DFT results

According to PBEsol on r²SCAN+rVV10 geometries, an unsupported (001) nanosheet comprising 6 cationic layers of orthorhombic Pca21-ZrO2 (c-axis polarization, 1×2 cell (53 Å²) containing 1 O vacancy and 2 Ga in place of Zr, the dopants in the outermost cation plane on the P+ side, with 2 OH⁻ adsorbed on P+ and 2 H⁺ on P−) (remark: the same calculation in r2SCAN+rVV10 missed its lab check; includes a lasting rearrangement of the host; the doped film is only metastable with the dopants in the middle; includes a rearrangement of a face with the dopants in the middle) has a segregation energy of Ga from the film's middle, negative if favorable of -0.524 eV per Ga.